DFT results

| Compound | Symmetry | System | Theory | Remark | Result |
|---|---|---|---|---|---|
| tetragonal BaAg2Sn2 | #139 | +1.5% biaxial strain in the (100) plane | DFT-HSE06 | without LO-TO splitting | highest phonon wavenumber at q = 0 (without LO–TO splitting) 149 cm-1 |
| monoclinic NbSnPt2Se8 | #10 | - | optB88-vdW | - | ΔHf -0.41 eV per atom |
| rhombohedral GaAuBi2 | #160 | at 3 GPa | DFT-HSE06 | - | V/N 30.2 Å³/atom |
| IrB | P63/mmc | - | WC | - | frequency of the lowest Γ-point optical mode (negative values denote imaginary frequencies) 160.5 cm-1 |